First-principles data

Crystal; Symmetry; Case; Method; Result
Ti2CN; R-3m; +4.5% shear, axes [0001] and [11-20]; r²SCAN; "DOS within ~0.2 eV of E_F 0.318 states/eV per atom; ⟨v_F⟩ 6.164 10⁵ m/s; E_strained − E_unstrained 13.28 meV atom⁻¹; τ_shear 9.497 GPa"
TiNbRu4; F-43m; at the lattice parameters of TiNbCo4; LDA; DOS within ~0.2 eV of E_F 0.799 states/eV per atom
Sc3CdB; Pm-3m; at 6 GPa; r²SCAN; DOS within ~0.2 eV of E_F 1.313 states/eV per atom
Au3Bi3In2Sn; P3m1; biaxially strained by +3% in the (0001) plane, cell otherwise fixed; PBE; "DOS within ~0.2 eV of E_F 0.485 states/eV per atom; mean in-plane stress (negative in compression) 3.247 GPa"